DFT results

LDA on rescaled PBEsol geometries run on cubic RuAl (Pm3̄m), step along [011] on the Al-terminated (100) surface, unreconstructed, one layer high, from the vicinal (6 -1 1) surface with terraces 12.6 Å wide, lowest-energy edge termination in PBEsol at midway chemical potentials, whose least coordinated atom is Al with 6 neighbours, stoichiometric (remark: the same calculation in r2SCAN+rVV10 missed its lab check) finished: step energy per repeat unit along the edge = 1289 meV, E_step per unit length = 307.9 meV/Å
RPBE on rescaled PBEsol geometries run on hexagonal Ru (P6₃/mmc), step running along [1̄21̄0] that results from misorientation towards (0001) on the (101̄1) surface, unreconstructed, terrace ending in a close pair of planes, one layer high, from the vicinal (20-23) surface with terraces 10.8 Å wide, second lowest-energy edge termination in PBEsol, whose least coordinated atom is Ru with 7 neighbours (remark: the same calculation in r2SCAN+rVV10 missed its lab check; depends on the convention for the terraces' area, here their perpendicular projection) finished: step energy per repeat unit along the edge = 392 meV, E_step per unit length = 143.7 meV/Å
LDA on rescaled PBEsol geometries run on cubic NiAl (Pm3̄m), step running along the [11̄0] direction on the (110) facet, unreconstructed, one layer high, from the vicinal (5 5 -1) surface with terraces 14.3 Å wide, second lowest-energy edge termination in PBEsol at midway chemical potentials, whose least coordinated atom is Ni with 7 neighbours, with 0.5 fewer Al atoms per period than the crystal and its terraces would have (remark: the same calculation in r2SCAN+rVV10 missed its lab check) finished: step energy per repeat unit at the midpoint of the pure-element chemical potential limits = 949 meV, step line energy at the midpoint of the chemical potential range bounded by the pure elements = 236.6 meV/Å, step formation energy per period in the Ni-rich limit (μ_Ni of pure Ni) = 595 meV, step formation energy per period in the Al-rich limit (μ_Al of pure Al) = 1304 meV
PBEsol run on CoSi₂, close-packed step with a triangular microfacet (type B) between (111) terraces, fluorite structure, unreconstructed, terrace ending in a whole Si-Co-Si layer, one layer high, from the vicinal (553) surface with terraces 14.1 Å wide, third lowest-energy edge termination in PBEsol at midway chemical potentials, whose least coordinated atom is Co with 4 neighbours, with 1 fewer Si atom per period than the crystal and its terraces would have (remark: the same calculation in r2SCAN+rVV10 missed its lab check) finished: step energy per repeat unit at the midpoint of the pure-element chemical potential limits = 1561 meV, step line energy at the midpoint of the chemical potential range bounded by the pure elements = 415.6 meV/Å, step formation energy per period in the Co-rich limit (μ_Co of pure Co) = 1124 meV, step formation energy per period in the Si-rich limit (μ_Si of pure Si) = 1999 meV